Formula & Symmetry & Method & Remark & Result \\
\hline
Ti3VC2As2 & P3m1, no. 156 & LDA & - & average DOS within approximately ±0.2 eV of the Fermi level 0.556 states/eV per atom \\
W2Se3Te & P3m1, no. 156 & optB88-vdW & without LO-TO splitting & highest-frequency Γ mode without LO–TO splitting 288 1/cm \\
CoIn4 & Pm-3m, no. 221 & LDA & doubtful: it includes the strain energy of another functional's geometry & formation energy per atom 0.07 eV/atom \\
Al4As2PSb & I-4, no. 82 & HSE06 & - & mean atomic volume 23.7 Å³ per atom \\
Sn3GeS2Se6 & P3m1, no. 156 & LDA & - & VRH shear modulus G 20.58 GPa; Young's modulus E in the Hill approximation 52.52 GPa; stiffness matrix element C11 119.8 GPa; stiffness matrix element C12 38.18 GPa; stiffness matrix element C13 23.31 GPa; stiffness matrix element C33 30.19 GPa \\
KN3 & R-3m & mBJ & - & theoretical minimum direct band gap 5.970 eV \\
Al3Ga2N4As & R3m, no. 160 & r2SCAN & - & formation energy per atom -0.92 eV/atom \\
MgMnNi4Au2N2 & I4/mmm, no. 139 & PBEsol & not the ground state; without LO-TO splitting & highest-frequency Γ mode without LO–TO splitting 625 1/cm \\